Task: estimate the PBEsol result for a nanosheet of lead selenide (uniaxial strain of -1% in the sheet plane, transverse to the shortest primitive vector).
Answer: hole mass (harmonic mean over directions) 0.113 m_e, energy relative to the unstrained cell 0.524 meV/atom and uniaxial stress, positive in tension -0.349 N/m

Task: estimate the revPBE+D3(BJ) result for AgF2H (space group R-3m).
Answer: volume 14.9 Å³/atom